First-principles data

compound, space group, case, theory, calculated VBM–CBM gap [eV]
AuK3Sn4, Pmmn, at a pressure of 2 GPa, vdW-DF2, 0.4
BiSTeTl, R3m, at the lattice parameters of KBiSTe, ωB97X, 4.7